Simulation summary

Compound & Space group & Case & Method & Result \\
\hline
ZrTa8Nb2 & - & (001) film, about 7 Å thick (on the ordered crystal's own axes) & HSE06 & calculated electronic band gap 0.00 eV \\
(010) Ga$_{2}$In$_{2}$La$_{3}$ surface & #12 & slab thickness = 10.4 Å & HSE06 & vacuum work function 3.07 eV \\
Al$_{3}$As$_{2}$In$_{5}$Sb$_{6}$ & #6 & - & HSE06 & calculated largest gap near E$_{F}$ 0.655 eV; calculated HOMO-LUMO gap 0.655 eV \\
BC$_{4}$CuN$_{4}$ & #215 & - & GW (G₀W₀@r2SCAN) & median photon energy hν for optical transitions 9.538 eV \\